compound	symmetry	method	area-weighted surface energy of the Wulff shape (MLIP-relaxed slabs, no DFT relaxation) [J/m²]	area fraction of the dominant facet family in the Wulff shape (MLIP-relaxed slabs, no DFT relaxation) [%]	equilibrium crystal shape (ECS) flatness (slabs relaxed by ML potential, not DFT)	equilibrium crystal shape (ECS) elongation from MLFF-relaxed slabs without DFT relaxation	Wulff particle sphericity Ψ (surface slabs relaxed by a machine-learning force field, not DFT)
MgCuIn intermetallic	No. 189	a learned potential, on slabs that it relaxed and DFT didn't	0.92	66	1.3	1	0.94